| formula | space group | system | functional | nearest-neighbour Se–Mg distance, charge state -1 [angstrom] | off-centre displacement of the Se atom at charge -1 [angstrom] |
|---|---|---|---|---|---|
| rutile MgF2 | P4_2/mnm, no. 136 | Se incorporated on the F sublattice (Se_F) | HSE06 hybrid DFT | 2.35 | 0.73 |